Calculated properties

Compound & Symmetry & Method & Formation energy [eV/atom] \\
\hline
Mn$_2$Fe$_2$PtNi$_3$ & I4mm & PET-OMat-S (machine-learned potential) & -0.10 \\